{"formula": "dissociation of MoO(acac)* into Mo(acac)* and O* on Mo(111)", "case": "acac: acetylacetonate", "xc": "rev-vdW-DF2", "remark": "this method puts whole depositions too far uphill", "reaction energy with each species adsorbed separately [eV]": 0.26}
{"formula": "the reaction CCHCHCHCCHC* + O* → CCHCCHCHCC* + OH* on Ru(10-11)", "xc": "r2SCAN+rVV10//rev-vdW-DF2", "remark": "not checked against measurements", "reaction energy with each species adsorbed separately [eV]": 0.67}